We ran r²SCAN+rVV10 on C5H12Cl2N4OZn [P-1] and found that its stiffness coefficient c<sub>24</sub> is 3.9 GPa, its stiffness coefficient c<sub>25</sub> is 0.0 GPa, its stiffness coefficient c<sub>26</sub> is 7.5 GPa, its stiffness coefficient c<sub>34</sub> is -3.2 GPa, its stiffness coefficient c<sub>35</sub> is -1.9 GPa and its stiffness coefficient c<sub>36</sub> is 1.1 GPa.

When Ga<sub>3</sub>Ir<sub>4</sub>MnLa<sub>2</sub> [P-4m2, #115] is calculated with r2SCAN, the stiffness coefficient c<sub>11</sub> is 210 GPa, the stiffness coefficient c<sub>12</sub> is 86.1 GPa, the stiffness coefficient c<sub>13</sub> is 118 GPa, the stiffness coefficient c<sub>33</sub> is 193 GPa, the stiffness coefficient c<sub>44</sub> is 37.2 GPa and the stiffness coefficient c<sub>66</sub> is 44.3 GPa.

We ran r2SCAN on Au<sub>2</sub>Pd<sub>3</sub>Mg<sub>3</sub> [Pmmm, #47] and found that its stiffness coefficient c<sub>11</sub> is 156 GPa, its stiffness coefficient c<sub>12</sub> is 96.4 GPa, its stiffness coefficient c<sub>13</sub> is 95.2 GPa, its stiffness coefficient c<sub>22</sub> is 169 GPa, its stiffness coefficient c<sub>23</sub> is 98.2 GPa and its stiffness coefficient c<sub>33</sub> is 165 GPa.

We ran r2SCAN on Al<sub>2</sub>Ba<sub>3</sub>Si<sub>4</sub> [C2/m, #12] and found that its stiffness coefficient c<sub>11</sub> is 101 GPa, its stiffness coefficient c<sub>12</sub> is 27.9 GPa, its stiffness coefficient c<sub>13</sub> is 24.2 GPa, its stiffness coefficient c<sub>22</sub> is 113 GPa, its stiffness coefficient c<sub>23</sub> is 31.3 GPa and its stiffness coefficient c<sub>33</sub> is 115 GPa.

We ran r2SCAN on Cu<sub>4</sub>ScLa [P6/mmm, #191] and found that its stiffness coefficient c<sub>11</sub> is 142 GPa, its stiffness coefficient c<sub>12</sub> is 85.1 GPa, its stiffness coefficient c<sub>13</sub> is 58.6 GPa, its stiffness coefficient c<sub>33</sub> is 105 GPa and its stiffness coefficient c<sub>44</sub> is 13.3 GPa.

When Ca2AgGa [Amm2] is calculated with r2SCAN, the stiffness coefficient c<sub>11</sub> is 63.7 GPa, the stiffness coefficient c<sub>12</sub> is 34.2 GPa, the stiffness coefficient c<sub>13</sub> is 34.1 GPa, the stiffness coefficient c<sub>22</sub> is 38.3 GPa, the stiffness coefficient c<sub>23</sub> is 29.6 GPa and the stiffness coefficient c<sub>33</sub> is 54.9 GPa.

When C<sub>4</sub>H<sub>5</sub>O<sub>4</sub>NS [P-1, #2] is calculated with r²SCAN+rVV10, the stiffness coefficient c<sub>45</sub> is 3.0 GPa, the stiffness coefficient c<sub>46</sub> is -1.6 GPa and the stiffness coefficient c<sub>56</sub> is 0.3 GPa.

We ran r2SCAN on Ga2TaSbO8 [Cmmm] and found that its stiffness coefficient c<sub>44</sub> is 120 GPa, its stiffness coefficient c<sub>55</sub> is 101 GPa and its stiffness coefficient c<sub>66</sub> is 52.1 GPa.

When Sc5TaC4 [C2/m] is calculated with r2SCAN, the stiffness coefficient c<sub>44</sub> is 80.9 GPa, the stiffness coefficient c<sub>55</sub> is 94.7 GPa, the stiffness coefficient c<sub>66</sub> is 108 GPa, the stiffness coefficient c<sub>15</sub> is -8.0 GPa, the stiffness coefficient c<sub>25</sub> is -4.7 GPa and the stiffness coefficient c<sub>35</sub> is 0.8 GPa.

When Al<sub>3</sub>Nb<sub>4</sub>Sc<sub>2</sub>C<sub>3</sub> [C2/c, #15] is calculated with r2SCAN, the stiffness coefficient c<sub>44</sub> is 85.8 GPa, the stiffness coefficient c<sub>55</sub> is 84.5 GPa, the stiffness coefficient c<sub>66</sub> is 112 GPa, the stiffness coefficient c<sub>15</sub> is 3.9 GPa, the stiffness coefficient c<sub>25</sub> is 3.0 GPa and the stiffness coefficient c<sub>35</sub> is 0.1 GPa.

When TaBa<sub>2</sub>N<sub>3</sub> [Cmcm, #63] is calculated with r2SCAN, the stiffness coefficient c<sub>11</sub> is 124 GPa, the stiffness coefficient c<sub>12</sub> is 69.1 GPa, the stiffness coefficient c<sub>13</sub> is 51.1 GPa, the stiffness coefficient c<sub>22</sub> is 117 GPa, the stiffness coefficient c<sub>23</sub> is 40.0 GPa and the stiffness coefficient c<sub>33</sub> is 143 GPa.

We ran r2SCAN on TiScSi<sub>2</sub> [Amm2, #38] and found that its stiffness coefficient c<sub>44</sub> is 67.5 GPa, its stiffness coefficient c<sub>55</sub> is 56.9 GPa and its stiffness coefficient c<sub>66</sub> is 140 GPa.

We ran r2SCAN on Ga<sub>2</sub>Ge<sub>2</sub>O<sub>7</sub> [P2<sub>1</sub>/c, #14] and found that its stiffness coefficient c<sub>46</sub> is 5.1 GPa.

When ZnAg<sub>2</sub>Y<sub>2</sub> [P4/mbm, #127] is calculated with r2SCAN, the stiffness coefficient c<sub>11</sub> is 81.2 GPa, the stiffness coefficient c<sub>12</sub> is 63.5 GPa, the stiffness coefficient c<sub>13</sub> is 61.8 GPa, the stiffness coefficient c<sub>33</sub> is 93.4 GPa, the stiffness coefficient c<sub>44</sub> is 12.6 GPa and the stiffness coefficient c<sub>66</sub> is 21.0 GPa.

When titanium(III) sulfide [P2<sub>1</sub>/m, #11] is calculated with r2SCAN, the stiffness coefficient c<sub>44</sub> is 64.7 GPa, the stiffness coefficient c<sub>55</sub> is 50.4 GPa, the stiffness coefficient c<sub>66</sub> is 45.4 GPa, the stiffness coefficient c<sub>15</sub> is 0.6 GPa, the stiffness coefficient c<sub>25</sub> is 10.6 GPa and the stiffness coefficient c<sub>35</sub> is 27.0 GPa.

We ran r²SCAN+U on Bi2FeTiO6 [P1] and found that its stiffness coefficient c<sub>24</sub> is 23.5 GPa, its stiffness coefficient c<sub>25</sub> is -15.9 GPa, its stiffness coefficient c<sub>26</sub> is -10.0 GPa, its stiffness coefficient c<sub>34</sub> is 9.2 GPa, its stiffness coefficient c<sub>35</sub> is -13.1 GPa and its stiffness coefficient c<sub>36</sub> is -0.5 GPa.